DFT-r2SCAN gives V4InAlC2(11-20) (P-6m2) (7.3 Å film) a mean NN distance of 2.154 angstrom, a distance between the top and bottom atomic planes of the slab of 6.362 angstrom and a minimum atomic pair distance r_min of 1.883 angstrom.